r²SCAN predicts that LaYOs4 in No. 216 (m/n superlattice, m = 1, n = 1) has a formation energy of -0.1 eV per atom.

PBEsol gives Zn3Ir3Co2 in Pmmm (1 + 1 superlattice) a magnetic moment of 0.4 μB per atom.

PBEsol+DMFT predicts that TiFe4Zn in F-43m has a largest lasting moment of a d shell in the paramagnet of 0.912 μB, a largest instantaneous moment of a d shell of 1.958 μB and a mass enhancement of the quasiparticles of 2.282.

PBEsol predicts that MgPbP2 in No. 122 has an electron effective mass of 0.06 electron masses.

r²SCAN predicts that ScGa2 in P6/mmm has a lattice constant a of 4.252 Å, a lattice constant c of 3.366 Å, a density of 5.811 g/cm³, a mean distance to the nearest neighbour of 2.629 Å and a mean distance from Sc to its 14 nearest neighbours of 3.032 Å.

PBEsol+DMFT predicts that Mn2NiPdAl4 in No. 47 (m/n superlattice, m = 2, n = 2) has a largest lasting moment of a d shell in the paramagnet of 2.211 μB and a largest instantaneous moment of a d shell of 2.725 μB.

optPBE-vdW gives WCr2 in No. 227 a volume of 13 Å³ per atom.

HSE06 predicts that Ca2LaGeN in No. 123 (remark: doubtful: it includes the strain energy of another functional's geometry) has a formation energy of -1.0 eV per atom.

LDA gives HfMn2Co2Zn in No. 44 (m/n superlattice, m = 1, n = 1) (remark: not the ground state) a density of states within about 0.4 eV of the Fermi level of 1.146 states/eV per atom, a spin polarisation near the Fermi level of 9.14 % and a largest spin moment on one atom of 0.900 μB.

PBEsol+SOC gives PdNi2 in No. 164 a magnetic moment of 0.6 μB per atom.

TM predicts that TaNbPd in No. 125 (m/n superlattice, m = 2, n = 2) has a density of states within about 0.4 eV of the Fermi level of 0.932 states/eV per atom.

PBEsol predicts that Bi2VSbO8 in No. 13 (m/n superlattice, m = 2, n = 2) has an electron effective mass of 1.42 electron masses.

r²SCAN predicts that Ni2ZnHgGa2 in No. 115 (m/n superlattice, m = 2, n = 2) has a volume of 16 Å³ per atom.

HSEsol predicts that Sn3Pb3SeSTe4 in Pm (1 + 1 superlattice) has a computed band gap of 0.3 eV.

r2SCAN-L predicts that Ni2MnFe in No. 47 (m/n superlattice, m = 3, n = 3) has a computed band gap of 0.0 eV.

PBEsol predicts that Ti2CoAl2 in No. 107 has a formation energy of -0.5 eV per atom.